First-principles data

compound, symmetry, case, functional, remark, ΔE_sub [eV]
stannite-type copper zinc germanium selenide, -, "substitutional Al impurity at the Zn site, substituted fraction x = 1/4", HSE06, doubtful: it includes the strain energy of another functional's geometry, 0.39
Pb5Se2Te3, C2/m, "Li substituting for Pb (next to 6 Se), 1 in 15", MACE-MPA-0 (machine-learned potential), -, -0.49
Sn2TiO4, P42/mbc, "substitutional Li impurity at the Sn site, substituted fraction x = 1/8", HSE06, doubtful: it includes the strain energy of another functional's geometry, -0.85
Bi2Te3-type indium(III) telluride, R-3m, "substitutional Cu impurity at the In site, substituted fraction x = 1/14", PET-MAD-S 1.6 (machine-learned potential), doubtful: it includes the strain energy of another functional's geometry, 1.77
ordered GaTe0.75S0.25, P-3m1, "substitutional Cd impurity at the Ga site (site 2 of 4), substituted fraction x = 1/24", SevenNet-l3i5 (machine-learned potential), doubtful: it includes the strain energy of another functional's geometry, 0.68
Ca2Ag4ZnGa3, C222, "Ge substituting for Ga (4-fold site), 1 in 9", HSE06, doubtful: it includes the strain energy of another functional's geometry, 0.25
InGa2N3, Pmn21, "substitutional Cd impurity at the In site, substituted fraction x = 1/4", PBEsol, -, 2.10
BaZn5, Cmcm, "substitutional La impurity at the Ba site, substituted fraction x = 1/4", r2SCAN+D3(BJ)-ATM, -, -0.41
Zr3Co4Ge4, C2/m, "substitutional Zn impurity at the Co site, substituted fraction x = 1/12", PBEsol, doubtful: it relaxed to a cell whose proportions differ from the given one's by over 8%, 0.47
CdZn3STe3, Pm, "substitutional I impurity at the Te site (site 3 of 6), substituted fraction x = 1/12", HSE06, doubtful: it includes the strain energy of another functional's geometry, 1.42
zircon-type yttrium orthovanadate, -, "substitutional Ni impurity at the vanadium site, substituted fraction x = 1/8", r²SCAN, -, 9.54
Ga3Al5N7As, Cm, "substitutional Sn impurity at the Ga site (site 1 of 3), substituted fraction x = 1/6", optB88-vdW, doubtful: it includes the strain energy of another functional's geometry, 2.54
Sr4GaSi3, Pmm2, "substitutional Al impurity at the Si site (site 1 of 3), substituted fraction x = 1/12", AM05, doubtful: it includes the strain energy of another functional's geometry, 0.63
Fr2ZnF4, I4/mmm, "S substituting for F (next to 1 Zn), 1 in 20", PBEsol, -, 5.15
potassium niobate (KNbO3), Pm, "substitutional Hf impurity at the K site, substituted fraction x = 1/6", mBEEF, doubtful: it includes the strain energy of another functional's geometry, 0.73
Sc10Ga3As3, P-62m, "substitutional Si impurity at the Ga site, substituted fraction x = 1/6", PET-MAD-S 1.6 (machine-learned potential), -, -0.44
MgTi2C, R3m, "substitutional N impurity at the C site, substituted fraction x = 1/7", r2SCAN+D3(BJ), -, -2.12
BaIrCu, C2/m, "substitutional Sr impurity at the Ba site, substituted fraction x = 1/12", r²SCAN, -, -0.12
TiPt4Se10, P-3m1, "Ga substituting for Pt (site 1 of 2), 1 in 12", r2SCAN+D3(BJ), -, -0.22
ordered GaTe0.5S0.5, -, "substitutional Si impurity at the Ga site (next to 1 Ga, 1 S and 2 Te) in a sheet, substituted fraction x = 1/16", PET-MAD-S 1.6+D3(BJ) (machine-learned potential), -, 1.27
Mn4As6S3, R3m, "substitutional Ge impurity at the As site (site 2 of 4), substituted fraction x = 1/12", r²SCAN, -, 0.40
SrNi2Ga9, P6/mmm, "substitutional In impurity at the Ga site (2-fold site), substituted fraction x = 1/18", HSE06, doubtful: the cell's symmetry or starting geometry may have kept it from a lower structure, 0.66
Ru3Sn7, Im-3m, "substitutional Cu impurity at the Sn site (7-fold site), substituted fraction x = 1/28", LDA, doubtful: it includes the strain energy of another functional's geometry, 2.25
YMnPt6, P4/mmm, "substitutional Zn impurity at the Pt site (next to 4 Mn and 8 Pt), substituted fraction x = 1/24", r²SCAN, -, -0.72